{"formula": "NdCuSi", "sg": "P6₃/mmc, #194", "xc": "HSE06", "mean density of states in a window of roughly ±0.2 eV centred on E_F [states/eV per atom]": 0.251, "spin polarisation near the Fermi level [%]": 61.83, "maximum local spin moment [μ_B]": 3.031}
{"formula": "CoNiCuAl₃(110) slab", "sg": "P4mm, #99", "case": "8.1 Å thick", "xc": "LDA", "mean density of states in a window of roughly ±0.2 eV centred on E_F [states/eV per atom]": 0.465, "maximum local spin moment [μ_B]": 0.000}
{"formula": "Nb3Ru", "sg": "Fm-3m", "case": "Hf substituting for Nb (next to 8 Nb), 1 in 24", "xc": "mBEEF", "remark": "doubtful: it includes the strain energy of another functional's geometry", "substitution energy [eV]": 0.54}
{"formula": "ScZr₂Zn₃", "sg": "P4/mmm, #123", "xc": "PBEsol", "volume per atom [Å³/atom]": 17.8}